Calculated properties

Calculations on gaseous NsBu2 (name: di-sec-butylaminyl radical) with binary-encounter-Bethe (BEB) theory on G0W0 levels//ωB97X-D3(BJ) (remark: not checked against measurements) yield a total electron ionization cross section at 10 eV of 0.0942 Å², a total electron ionization cross section at 12 eV of 0.528 Å², a total electron ionization cross section at 15 eV of 2.90 Å², a total electron ionization cross section at 20 eV of 8.70 Å², a total electron ionization cross section at 30 eV of 17.3 Å² and a total electron ionization cross section at 50 eV of 24.2 Å².

With DD-PBE0 on HSE06 geometries, we obtain for the vacancy–Mn complex (VN–MnGa) in gallium(III) nitride (GaN) (charge 0, spin 5/2, about Cs symmetry, nucleus: Ga with 4 N at 1.92 to 1.96 Å, 3.18 Å from the atom with the most spin, mean of 2 alike) a ⁶⁹Ga quadrupolar coupling constant C_Q of -6.85 MHz and an integrated spin magnetization in the atom's Voronoi volume of 0.007 electrons.

Calculations on Sr-doped ferroelectric HfO₂ (Pca21, 6.25% cation substitution, 3.12% of O sites vacant for charge compensation) with dopants filling adjacent (001) cation planes one after another (crossing pathway (O through the cation planes, via Pbcm), uniform ferroelectric switching in a Hf₃₀Sr₂O₆₂ supercell at zero stress) with HSE06 on r2SCAN+rVV10 geometries yield a computed E_g (at the transition state) of 4.9 eV.

With RPBE on rescaled rev-vdW-DF2 geometries, we obtain for P diffusion into the Si-terminated ZrSi₂(021) surface (cell axes ordered c < a < b, 1.6 P/nm², inward from its most stable site on the surface to its most stable site up to 2.58 Å deep) (remark: not checked against measurements; the saddle leads to a state with a displaced host atom) an energy barrier for the entire pathway, neglecting zero-point vibrational energy of 3.97 eV.

With PBEsol ΔSCF on r2SCAN+rVV10 geometries, we obtain for an N atom (in C12H29N3Ta; bonded to C and Ta, and to Zr of the surface) of the adsorbed product of the step O-H* + Ta(NtBu)(NEt2)3 → O-Ta(NtBu)(NEt2)2* + HNEt2 on hydroxylated (-111) surface of monoclinic ZrO₂ with 4.5 bridging OH groups per nm² (θ = 0.75 nm⁻²) (remark: its lab check passed, but had no case like this; the product may have lower forms) a N 1s core ionization energy (relative to the vacuum level of the surface with no adsorbate, calibrated using one experimental peak) of 401.16 eV.

With r2SCAN on r2SCAN+rVV10 geometries, we obtain for a C atom (bonded to 3 H and C) of intact adsorbed acetic acid on bare a-Al₂O₃ surface (θ = 0.90 nm⁻²) (remark: one small patch, and a learned potential made the glass; at best metastable, as a reacted form is lower) a ground-state partial charge on C from Bader analysis of -0.01 e, a C Bader charge (core-hole state, incl. hole charge) of -1.16 e and an adsorbate Bader electron gain in the core-hole state (overstates charge transfer) of 0.10.

With TASK on r2SCAN+rVV10 geometries, we obtain for a shorted capacitor of polar (Pca21) Hf0.5Zr0.5O2 (001) between Ti-ended TiN(111) electrodes (8 cation planes thick, ordered alloy, rock-salt TiN strained to fit the film, abrupt single-domain model, polarization counted from cubic fluorite, with 1/2 O removed and 1/2 N added for each outermost cation at its top interface, polarized toward the top interface) (remark: not checked against measurements; the film became distorted at an interface) an E_⊥ in the film (normal to the film plane, negative if opposing P) of -2.7 MV/cm.

With CCSD(T)//ωB97X-D3(BJ), we obtain for the gas-phase formation of SiF₃CH₃ and CH₄ from SiF₂(CH₃)₂ and HF by protonolysis a heat of reaction ΔH at 298 K of -151.9 kJ/mol.

Calculations on a single Bi adatom on Rh(111) with DFT-PBEsol (remark: the same calculation in r2SCAN+rVV10 missed its lab check on metal adatoms) yield an energy change on adsorbing an isolated atom on the surface (negative if bound) of -4.648 eV.

With DFT-HSE06, we obtain for S on O's site next to interstitial Cu in monoclinic HfO2 (space group P21/c) (in its lowest form at each charge) (remark: not checked against measurements) a lowest eigenvalue of the elastic dipole tensor in charge state +1, with the Fermi level at the VBM (positive for lattice expansion) of 5.8 eV, a P_2 (principal elastic dipole components ordered P_1 ≤ P_2 ≤ P_3, positive = expansive), q = +1, E_F = E_VBM of 11.1 eV and a highest principal component of the elastic dipole tensor, P_max (charge state +1, Fermi level at the valence band maximum, positive for expansion of the host) of 29.3 eV.

Calculations on a Fe atom occupying a Zn lattice site (FeZn) in ordered Mg₀.₅Zn₀.₅O (space group Pmc2₁) (ordered alloy, chemical potentials referenced to the elemental phases) with rev-vdW-DF2 with HSE06 band edges (remark: not checked against measurements) yield a formation energy with the Fermi level at midgap of 0.17 eV and a favored charge state for the Fermi level at the gap center of 1 e.

With HSE06 on r2SCAN+rVV10 geometries, we obtain for Ca,Ta-codoped polar orthorhombic Hf₀.₅Zr₀.₅O₂ (Pca2₁) with 6.25% Ca and 12.5% Ta on the cation sites (stress-free, single Hf₁₃Zr₁₃Ta₄Ca₂O₆₄ special quasirandom structure, lowest-barrier path found without constraints for polarization reversal in 32 formula units) a computed E_g (at the transition state) of 5.3 eV.

With DFT-r2SCAN, we obtain for an In substitutional (InC) in cubic diamond (carbon) (net spin moment: 2 μB for charge +1, 1 μB for charge 0) (remark: the carrier changes its orbital on the way; such barriers missed their lab check, and real ones can be far lower) a Marcus barrier height for hole trapping at the defect with charge 0 of 0.24 eV.

Calculations on the splitting of adsorbed SiCl₂F₂ into adsorbed SiCl₂F and one fluorine adatom on the silicon-terminated (210) face of HfSi (axis lengths b < c < a) with harmonic transition-state theory on r2SCAN+rVV10//rev-vdW-DF2 (remark: the same calculation in rev-vdW-DF2 missed its lab check on barriers; DFT didn't follow the whole path) yield a log10 of the rate constant of the forward reaction in s⁻¹ at 200 °C of 8.8, a log10 of the rate constant of the forward reaction in s⁻¹ at 300 °C of 9.3, a log10 of the rate constant of the forward reaction in s⁻¹ at 400 °C of 9.8, a lg(k_rev/s⁻¹) at 300 °C, site-normalised, unit coverages of -4.2 and a log10 of the reaction probability per incident gas molecule at 300 °C of -2.0.

With HSE06 on r2SCAN geometries, we obtain for an O atom (bonded to 1 In and 2 Ga; 2.70 Å from the defect) at an O vacancy holding one H (charge -1; as H on metal; the missing O was bonded to 1 In and 2 Ga; nearest metals Ga at 2.0 Å, Ga at 2.2 Å, In at 2.3 Å, In at 2.8 Å and In at 3.5 Å) in amorphous In-Ga oxide (In:Ga = 1:1) (remark: such values missed their lab check; a learned potential made the glass; metals trap two of the electrons, and in HSE06 such forms are almost never as stable as charge +1; includes a lasting rearrangement of the glass) a ¹⁷O quadrupole coupling constant (C_Q) of 5.84 MHz.

Calculations on Si dangling-bond defect of the N_2O≡Si type near the interface of Si₄O₅N₂ on Si(001) (1.9 Å into the amorphous Si4O5N2 from interface 1, total charge 0, reaction: Si-Cl + H2O → Si-OH + HCl) with DFT-r2SCAN (remark: one path at one site in one model; more than one step, with one saddle converged; not checked against measurements) yield a saddle-point energy measured from the neutral passivated site and a gas-phase H₂O molecule at infinite separation of 1.38 eV.

With DFT-PBEsol, we obtain for Co interstitial migration in sinoite (disilicon dinitride oxide) (path: the lowest for long-range travel along one line, charge +1) (remark: a rival form or path lies close; not checked against measurements) a migration volume (positive if pressure raises the barrier) of 7.8 Å³.

With harmonic transition-state theory on r2SCAN+rVV10//rev-vdW-DF2, we obtain for MoP(PF₃)₂* → Mo(PF₃)₂* + P* on the Mo/N-terminated β-Mo₂N(001) surface (remark: the same calculation in rev-vdW-DF2 missed its lab check on barriers; the saddle has no imaginary mode on a rigid slab) a log10 of the rate constant of the forward reaction in s⁻¹ at 200 °C of 12.5, a log10 of the rate constant of the forward reaction in s⁻¹ at 300 °C of 12.6, a log10 of the rate constant of the forward reaction in s⁻¹ at 400 °C of 12.6 and a lg(k_rev/s⁻¹) at 300 °C, site-normalised, unit coverages of 9.9.

With PBEsol on HSE06 geometries, we obtain for the Na–N complex (NaZn–NO) in zinc(II) oxide (ZnO) (charge +2, spin 1, about C1 symmetry, nucleus: Zn with 3 O at 1.92 to 1.94 Å and 1 N at 2.10 Å, 2.1 Å from the atom with the most spin) (remark: the isotropic part lacks core polarization) a ⁶⁷Zn Fermi contact parameter a of 8.63 MHz and a ⁶⁷Zn anisotropic hyperfine constant b (A∥ = a + 2b) of 4.08 MHz.

Calculations on diffusion of the pair of substitutional Mo and a vacancy on Si sites along the (131) twin boundary in C54 TiSi2 (conventional cell with a the shortest and c the longest edge) with DFT-r2SCAN (remark: not checked against measurements) yield a migration barrier along [10-1] of 1.92 eV, an E_m (in-plane, ⊥ [10-1]) of 2.57 eV, a lowest-direction migration energy relative to bulk of 0.72 eV and a migration barrier in the easiest direction minus the bulk's, plus the segregation energy of -1.24 eV.

With rev-vdW-DF2, we obtain for PtSSe (S-Pt-Se upward) on PtSe₂, AbC AcB stacked heterobilayer (stacking sequence read from the bottom up, capital letters denote anions, lattice-matched by strain) (remark: not checked against measurements) an electrostatic potential step Δφ across the slab (vacuum above minus below) of 536.6 mV, an interlayer shear mode of rigid layers of 17.9 1/cm and a rigid-layer compressional mode frequency of 28.6 1/cm.

Calculations on Pd on In's site in InAl7N8 (space group Cm) (an ordered alloy) with DFT-HSE06 yield a free-to-bound emission linewidth at 300 K (hole capture in charge state -1) of 0.48 eV.

Calculations on an Ag atom occupying a Hf lattice site (AgHf) in ordered Hf₀.₅Zr₀.₅O₂ (space group Pc) (polar orthorhombic phase, Hf and Zr in alternate (001) planes, charge -2, spin 1/2, about C1 symmetry, nucleus: Zr with 7 O at 2.05 to 2.24 Å, 3.44 Å from the atom with the most spin) with DFT-HSE06 (remark: hardly checked against measurements for such a metal; the isotropic part is numerically unsure by about 3 MHz; the isotropic part lacks core polarization) yield an A(⁹¹Zr) principal value (smallest in magnitude) of 2.09 MHz, an intermediate-magnitude principal value of the ⁹¹Zr hyperfine tensor of 2.76 MHz and an A(⁹¹Zr) principal value (largest in magnitude) of 3.07 MHz.

With HSE06 on r2SCAN+rVV10 geometries, we obtain for wurtzite Zn0.67Mg0.33O with Ca on 8.33% of the cation sites (stress-free, one quasi-random Zn28Mg16Ca4O48 cell, lowest unconstrained path found for polarization reversal in 48 formula units) a computed E_g (at the transition state) of 3.5 eV.